First-principles data

1. amorphous SiO2 with 4.1 OH per nm², reaction [C2H3O2]* + RuCp2 → C5H5* + [C2H3O2]Ru(C5H5) (RuCp2 = bis(cyclopentadienyl)ruthenium) at a full inhibitor layer of acetic acid (bound by AcOH + OH* → C2H3O2* + H2O; 3.4 per nm²), less one molecule per cell,, 1.45 nm² cell, gas at 10 Pa: transition-state theory on optB88-vdW//r2SCAN+rVV10 (remark: not checked against measurements; from a constrained structure, not a true saddle; one patch of a glass that a learned potential made; the slab has a lower form; with estimated vibrations) decadic logarithm of the rate coefficient in s⁻¹ for reaction out of the adsorbed state at 250 °C -14.6
2. amorphous Si3N4 film surface with NH2 and NH site densities of 4.3 and 4.3 nm⁻², respectively, reaction N-H* + Mo(NtBu)2(NMe2)2 → N-Mo(NtBu)2(NMe2)* + HNMe2 (Mo(NtBu)2(NMe2)2 = bis(tert-butylimido)bis(dimethylamido)molybdenum) at a full inhibitor layer of acetylacetone (enol) (bound by Hacac + NH2* → C5H7O2* + NH3; 3.4 per nm²), 1.16 nm² cell, gas at 10 Pa: transition-state theory on HSE06-D3(BJ)//r2SCAN+rVV10 (remark: not checked against measurements; crowded by its periodic images; from a constrained structure, not a true saddle; its edge-sharing tetrahedra may be unusually reactive; one patch of a glass that a learned potential made; the slab has a lower form; with estimated vibrations) decadic logarithm of the rate coefficient in s⁻¹ for reaction out of the adsorbed state at 250 °C -62.2
3. OH-terminated amorphous HfO2 (6.7 OH nm⁻²), reaction O-H* + benzaldehyde → O-(benzaldehyde·H)*, 1.19 nm² cell, gas at 10 Pa: transition-state theory on HSE06-D3(BJ)//r2SCAN+rVV10 (remark: r2SCAN+rVV10 missed its lab check on sticking probabilities; one patch of a glass that a learned potential made; with estimated vibrations) decadic logarithm of the rate coefficient in s⁻¹ for reaction out of the adsorbed state at 250 °C 0.0
4. bare W(110), reaction [C2H3O2]* + HfCl4 → Cl* + [C2H3O2]HfCl3* at a full inhibitor layer of acetic acid (bound by AcOH → C2H3O2* + ½ H2; 7.4 per nm²), 1.48 nm² cell, gas at 10 Pa: transition-state theory on rev-vdW-DF2//r2SCAN+rVV10 (remark: not checked against measurements; an unconfirmed saddle; with estimated vibrations) decadic logarithm of the rate coefficient in s⁻¹ for reaction out of the adsorbed state at 250 °C -15.8